Computed values

compound; space group; functional; result
CuAlO2; R-3m; DFT-PBEsol; lowest optical phonon frequency at Γ (imaginary shown as negative) -124.1 cm-1
monoclinic ordered ZnS0.75Te0.25; Cm; MACE-MPA-0 (machine-learned potential); ΔEf -0.7 eV per atom